Computed values

compound	functional	shortest interatomic distance to W at the top of the lowest hopping barrier [angstrom]	height above the topmost atom of the clean surface at the saddle point of the lowest-barrier hop [angstrom]	q_Bader at the saddle point of the easiest hop [e]	magnitude of the Hirshfeld atomic spin population N↑ − N↓ of the adatom at the easiest hop's saddle point [Bohr magnetons]
a single Ta adatom on W(211)	GGA-PBEsol	2.46	1.16	0.29	0.00